First-principles data

- gas-phase dissociative ionization e⁻ + Pt(CO)2(PMe3) → Pt(CO)(PMe3)⁺ + CO + 2 e⁻: ωB97M-V//ωB97X-D3(BJ) (remark: not checked against measurements; far from the other functionals) reaction threshold energy from thermochemistry at 0 K 8.10 eV
- hexagonal lanthanum oxide (space group P-3m1, #164), C(O) center, charge 0, spin 1, on the O site with 6 La at a mean 2.73 Å, about C2h symmetry, nucleus: O with 4 La at 2.34 to 2.44 Å, 5.08 Å from the atom with the most spin, mean of 2 alike: r2SCAN on HSE06 geometries electric quadrupole interaction constant eQV_zz/h of O-17 -0.46 MHz, spin density integrated over the atom's Voronoi cell 0.006 electrons
- HfO2, recoiling O atom, monoclinic baddeleyite structure, axes a < b < c, β = 99°, bonded to 4 Hf, 192-atom cell at 0 K, kicked along [1 0.58 -0.25], 31° from pointing at a bonded neighbour, on a line that passes 1.0 Å from the O atom 2.8 Å ahead, one trajectory after a recoil of 35.7 eV: r2SCAN molecular dynamics instantaneous KE of the primary recoil (t = 2.71 fs) 33.23 eV, instantaneous KE of the primary recoil (t = 3.8 fs) 30.27 eV, instantaneous KE of the primary recoil (t = 5.49 fs) 23.50 eV, instantaneous KE of the primary recoil (t = 8.7 fs) 18.27 eV, instantaneous KE of the primary recoil (t = 12.39 fs) 18.88 eV, instantaneous KE of the primary recoil (t = 18.52 fs) 11.67 eV
- wurtzite GaN co-doped with Mg (12.5% of cation sites) and Ge (12.5% of cation sites), stress-free, single Ga36Mg6Ge6N48 special quasirandom structure, lowest-barrier path found without constraints for polarization reversal in 48 formula units: r2SCAN+rVV10 (remark: not checked against measurements) polarization reversal barrier 104.9 meV per formula unit
- wurtzite ZnO, clean (10-10) surface, ordered monolayer of the amine C8H19N (R-NH2 → RNH2*, R = octyl), 2.98 molecules/nm², 1 per cell: rev-vdW-DF2 (remark: this kind of calculation missed its lab check; such tilts were far too large) chain tilt angle from the surface normal 60 deg
- CdTe (cadmium telluride) (space group F-43m, #216), V_Cd at the Cd core of the 30° Shockley partial dislocation, Burgers vector 1/6⟨112⟩, line along ⟨110⟩, glide plane (111), core structure: glide set, unreconstructed, one defect per 18.5 Å of line: r2SCAN (remark: this method missed its lab check in Si; includes the potential of a charged line, which depends on the cell) dislocation binding energy of the defect with charge -2, positive if attractive 1.33 eV
- Dy2O3 (space group Ia-3), Pt on Dy's site, on the 24d site with 6 O neighbours at a mean 2.28 Å: r2SCAN (remark: the spin is unsure) number of unpaired spins in the +3 charge state (4f electrons not counted) 2, number of unpaired spins in the +2 charge state (4f electrons not counted) 1, number of unpaired spins in the +1 charge state (4f electrons not counted) 0.0, number of unpaired spins in the 0 charge state (4f electrons not counted) 1, number of unpaired spins in the -1 charge state (4f electrons not counted) 0.0, number of unpaired spins in the -3 charge state (4f electrons not counted) 0.0
- hydroxylated (101) face of α-cristobalite SiO2 with 4.9 OH nm⁻² present as single silanols, band of the Si-O stretch of OH bonded to Si (mixed with the bend of OH bonded to Si; motion of the slab's own bonds; the lower in wavenumber of 2 such; 2 modes per cell) at the reacting site before the step O-SiMe3* + SiH(NMe2)3 → O-SiH(NMe2)2* + SiMe3(NMe2) (earlier: SiMe3(NMe2) binds at O-H and loses NMe2 as HNMe2), slab model with a cell area of 1.6 nm²: r2SCAN+rVV10 (remark: such values missed their lab check in r2SCAN+rVV10) harmonic vibrational frequency (intensity-weighted average) 902 cm-1, harmonic wavenumber after deuteration (H → D) 852 cm-1